ZrO2 [P42/nmc], (001) surface, tetragonal structure, 15.7 Å slab, relaxed in the 1×1 cell, cut between atomic planes 0.56 Å apart, with O outermost on both sides / r²SCAN (remark: may be a surface state) / ionization energy from the highest occupied level 7.63 eV
amorphous SiO2 with 4.1 OH groups per square nanometer, reaction O-H* + O-SiHMe2* → (O)2SiMe2* + H2 (later ligand exchange; following O-H* + SiH2Me2 → O-SiHMe2* + H2; the grafted Si is bonded to one O of the surface), lateral cell area of 1.45 nm² / transition-state theory on ωB97M-V//r2SCAN+rVV10 with a CCSD(T) cluster correction (remark: r2SCAN+rVV10 missed its lab check on barriers; one patch of a glass that a learned potential made) / log10 of the rate constant in s⁻¹ at 100 °C -11.9 / log10 of the rate constant in s⁻¹ at 200 °C -7.0 / log10 of the rate constant in s⁻¹ at 300 °C -3.9 / log10 of the rate constant in s⁻¹ at 400 °C -1.7
ferroelectric SBT, Ce_Ta / DD-RSH-CAM / Ce–O nearest-neighbour bond length for charge +1 2.11 Å / Ce dopant offset from the lattice site at q = +1 0.26 Å / Ce–O nearest-neighbour bond length for charge -1 2.10 Å / Ce dopant offset from the lattice site at q = -1 0.14 Å
F_O defect in a-In-Ga-Zn-O with a cation ratio of In:Ga:Zn = 3:1:2, averaged over sites / DD-PBE0 + transition-state theory with r2SCAN prefactors (remark: a learned potential made the glass; not checked against measurements; a lower hop is often missed; one hop doesn't show how mobile it is) / log10 ν for the lowest-barrier F move to another site, ν in s⁻¹, q = +1, at 100 °C -3.5 / log10 ν for the lowest-barrier F move to another site, ν in s⁻¹, q = +1, at 250 °C 1.0 / log10 ν for the lowest-barrier F move to another site, ν in s⁻¹, q = +1, at 400 °C 3.6
tungsten (W) [Im-3m, cubic], [01-1]-oriented step edge, as found on vicinal surfaces inclined toward (111), on the (211) face, mean for W atoms coordinated by 8 atoms within 3.28 Å, non-reconstructed (533) vicinal with single-height steps separating terraces of width 14.6 Å / PBEsol / atomic shift from the bulk-truncated position perpendicular to the vicinal plane (positive toward the vacuum) -0.17 Å / average relative bond-length change Δd/d_bulk -2.9 % / centre of gravity of the occupied d states referenced to the Fermi energy -2.25 eV
the aqueous oxidation of the Ge-H bond of GeH2(SiH3)-H (a cluster model of SiGe) by H2SO5, 3 further explicit waters, etchant at 1 mol/L, its parts already together, one-step oxidation / ωB97M-V/C-PCM//B3LYP-D4 (remark: this method missed its lab check) / G(reactant complex) − G(separated reactants) at 25 °C 34.8 kJ mol⁻¹ / Gibbs energy ΔG of the post-reactive complex relative to the reactants at infinite separation (25 °C) -360.3 kJ mol⁻¹
diniobium nitride (Nb2N) [P-31m, trigonal], La diffusion by exchange with a vacancy, Nb-site substitutional–vacancy pair, vacancy also on the Nb site / PBEsol on r2SCAN geometries (remark: the same calculation in r2SCAN missed its lab check) / diffusion activation energy at constant vacancy concentration 2.83 eV
Mn diffusion along the Σ17 (410)[001] symmetric tilt grain boundary in fcc Cu / r²SCAN (remark: this method missed its lab check; may depend on the cell's width) / Mn interstitial(cy) migration barrier along [001] 0.98 eV / Mn interstitial(cy) migration barrier along [1-40] 1.83 eV
EtCp ligand loss, Al(CH<sub>3</sub>CH(CH<sub>2</sub>)CH<sub>3</sub>)2(EtCp)* → Al(CH<sub>3</sub>CH(CH<sub>2</sub>)CH<sub>3</sub>)2* + EtCp*, on the Al/Ir-terminated IrAl(110) surface / RPBE//rev-vdW-DF2 (remark: an adsorbate's ring lies on the surface, and has nearly left its metal; no saddle was found on the path) / forward barrier on the proposed reaction coordinate, measured from the adsorbed reactant 0.10 eV
ordered Hf0.5Zr0.5O2 [Pc, monoclinic], Sr_Hf-Ta_Hf associate, polar orthorhombic phase, Hf and Zr in alternate (001) planes, charge 0, spin 1/2, about C1 symmetry, nucleus: Ta with 7 O at 1.85 to 2.28 Å, part of the defect, 3.74 Å from the atom with the most spin / DD-PBE0 on HSE06 geometries (remark: transition-metal guests' couplings missed their lab check; this charge is never the stable one; the PAW potential made test molecules' isotropic parts too large; the isotropic part lacks core polarization) / A_iso(¹⁸¹Ta) -0.32 MHz
gas-phase protolytic ligand exchange between RuCl4 and CH3CH(CH3)OH forming Ru(CH3CH(CH3)O)Cl3 and HCl / transition-state theory with Eckart tunneling on PBE0-D3(BJ)//ωB97X-D3(BJ) (remark: the same calculation in ωB97M-V missed its lab check on rates; a ground state's spin is unsure) / log₁₀[k∞(100 °C)/(cm³ molec⁻¹ s⁻¹)] -15.4 / log₁₀[k∞(200 °C)/(cm³ molec⁻¹ s⁻¹)] -15.3 / log₁₀[k∞(300 °C)/(cm³ molec⁻¹ s⁻¹)] -15.2 / log₁₀[k∞(400 °C)/(cm³ molec⁻¹ s⁻¹)] -15.1
monoclinic gallia, In_Ga-Sn_Ga associate, q = +1, 6-fold coordinated Ga site, host Ga–O bond lengths 1.94–2.07 Å / r²SCAN / average partial charge from Bader analysis of 2 oxygen atoms 1.4 Å away from the defect center -1.31 e / average partial charge from Bader analysis of 2 oxygen atoms 2.5 Å away from the defect center -1.29 e / average partial charge from Bader analysis of 2 oxygen atoms 2.6 Å away from the defect center -1.31 e / QTAIM charge of a single Ga atom 2.7 Å away from the defect centre 2.00 e / QTAIM charge of a single Ga atom 2.8 Å away from the defect centre 2.00 e / average partial charge from Bader analysis of 3 oxygen atoms 3.3 Å away from the defect center -1.30 e
6-cation-layer rutile (P42/mnm) TiO2(110) slab in vacuum, unterminated 2×1 slab cell, 38 Å², 1 Y replacing Ti with 1 H at interstitial sites, dopants in the middle of the slab / r2SCAN+rVV10 (remark: not checked against measurements) / layer-resolved mean bond-vector change on doping, cation layer 1 from either surface, face-averaged 0.01 Å / layer-resolved mean bond-vector change on doping, cation layer 2 from either surface, face-averaged 0.05 Å / layer-resolved mean bond-vector change on doping, cation layer 3 from either surface, face-averaged 0.15 Å
niobium disilicide (NbSi2) [P6_222, hexagonal], Sc_Si / PBEsol on r2SCAN geometries (remark: not checked against measurements) / Sc impurity formation energy, referenced to bulk Sc and bulk Si 1.49 eV
amorphous In-Zn oxide (In:Zn = 1:2), O atom (bonded to 1 In and 3 Zn; 3.09 Å from the defect) at interstitial H (charge +1; as a hydroxyl; nearest metals Zn at 2.4 Å, Zn at 2.4 Å, Zn at 2.5 Å, Zn at 2.6 Å and In at 2.8 Å) / r²SCAN (remark: such values missed their lab check; a learned potential made the glass) / nuclear quadrupole coupling constant C_Q of ¹⁷O 3.33 MHz / ηQ 0.46
gaseous SiBr(OMe)2, name: bromodimethoxosilicon / G0W0@ωB97X-D3(BJ)//ωB97X-D3(BJ) (remark: not checked against measurements) / BE of occupied level 19 (levels counted from the highest, degeneracies grouped) 31.4 eV / BE of occupied level 20 (levels counted from the highest, degeneracies grouped) 32.0 eV